First-principles data

Calculations on amorphous Sn40Zn29Al18Ga13 oxide with r2SCAN+rVV10 (remark: a learned potential made the glass; this method failed its lab check; its conductivities tend to be low) yield an Allen-Feldman thermal conductivity at 600 K of 0.935 W m-1 K-1.

With r2SCAN+rVV10, we obtain for amorphous 21.2Nb2O5-8.5SiO2-70.3TeO2 (mol%) (remark: a learned potential made the glass; this method failed its lab check; its conductivities tend to be low) an Allen-Feldman thermal conductivity at 600 K of 0.673 W m-1 K-1.